DFT results

trigonal MnZr6S2 [#157] | DFT (LDA) | density of states within about 0.4 eV of the Fermi energy: 0.837 states/eV per atom | spin polarization near the Fermi level: -1.47 % | maximum atom-resolved spin moment: 0.606 μ_B
monoclinic Ag2Pd7Ca3 [#12], neutral V_Ag center, supercell size: 36 atoms, reference: pure elements | r2SCAN+SOC (remark: doubtful: it includes the strain energy of another functional's geometry) | formation energy E_f: 0.8 eV
monoclinic TeO3 (tellurium trioxide) [#12], two-dimensional structure, 1 layer thick | rVV10 | electron effective mass m*: 0.52 m_e
Al7P2As3Sb2 [R3m], neutral P vacancy (site 2 of 2), 56-atom cell | DFT-PBEsol (remark: doubtful) | M_tot per cell: 0.282 μ_B | maximum atom-resolved spin moment: 0.019 μ_B
inverse Heusler CoFe2Si [#216], Rh_Co center, substituted fraction x = 1/8 | MS0 (remark: doubtful: it includes the strain energy of another functional's geometry) | substitution energy E_sub: -0.1 eV
orthorhombic CuPd2Ca2 [#71] | DFT-r2SCAN | density of states within about 0.4 eV of the Fermi energy: 0.338 states/eV per atom
Zr3SiC [Cmcm] | PET-OMAD-S (machine-learned potential) | Hill shear modulus: 82.03 GPa | Young's modulus E in the Hill approximation: 205.1 GPa | Poisson's ratio from the Hill-averaged bulk and shear moduli: 0.250
(010)-oriented orthorhombic In2Hf surface [#65], film thickness 20.2 Å | rMS-RPBEl | density of states within about 0.2 eV of the Fermi energy: 0.379 states/eV per atom
(110)-oriented titanium dioxide-II surface [#60], film thickness 7.0 Å | Buckingham (force field) | surface energy σ: 1.8 J/m2; vs measured: TiO2 (rutile, P42/mnm): mean surface energy = 2.2 J/m² (surface enthalpy)
rhombohedral Rh4P4Se3S [#146] | DFT-HSE06 | calculated band gap: 2.0 eV
monoclinic BiTl2YS4 [#10], Sn_Bi center, substituted fraction x = 1/4 | DFT-HSE06 | calculated energy gap between occupied and unoccupied states: 0.000 eV
rhombohedral GaCuPd2Sc4 [#166], Ge_Ga center, substituted fraction x = 1/4 | DFT-PBEsol | density of states within about 0.4 eV of the Fermi energy: 0.727 states/eV per atom
(101)-oriented tetragonal MoZr5 surface [#123], film thickness 6.4 Å | DFT-HSE06 | calculated band gap: 0.0 eV
(100)-oriented tetragonal IrCoLaGe2 surface [#119], film thickness 8.2 Å | DFT-HSE06 | calculated band gap: 0.0 eV
tetragonal GaPdRh [#107], Au_Pd center, substituted fraction x = 1/9 | WC (remark: doubtful: it includes the strain energy of another functional's geometry) | substitution energy E_sub: 0.5 eV
monoclinic Pt3Hf2Mg2 [#8] | TASK | density of states within about 0.4 eV of the Fermi energy: 0.214 states/eV per atom
monoclinic TaVO4 [#13], neutral Ta_i center, supercell size: 24 atoms, reference: pure elements | DFT-r2SCAN (remark: doubtful) | formation energy E_f: 1.0 eV
La3Co2Si2N3 [I4/mmm], (100) surface, 7.5 Å film | DFT-PBEsol | work function: 2.9 eV
rhombohedral Al3Ag5 [#160], Cd_Ag center (site 4 of 5), substituted fraction x = 1/20 | DFT-PBEsol (remark: doubtful) | substitution energy E_sub: 0.0 eV
rhombohedral Ti7C2N5 [#166] | PET-OMat-S (machine-learned potential) | Hill shear modulus: 168.5 GPa | Young's modulus E in the Hill approximation: 415.6 GPa | C11: 482.2 GPa | C12: 145.0 GPa | C13: 154.3 GPa | C33: 465.1 GPa
tetragonal Hg2SiTe4 [#121], neutral V_Si center, supercell size: 35 atoms, reference: pure elements | DFT-r2SCAN | formation energy E_f: 3.0 eV
(100)-oriented orthorhombic PdNb2 surface [#69], film thickness 3.6 Å | PBEsol+DMFT | calculated band gap: 0.0 eV
(010)-oriented orthorhombic Mo3TaTi surface [#42], film thickness 6.8 Å | N12 (remark: doubtful: it includes the strain energy of another functional's geometry) | surface energy σ: 2.8 J/m2
tetragonal Ga4RhLaSi2 [#123] | DFT-HSE06 | calculated band gap: 0.0 eV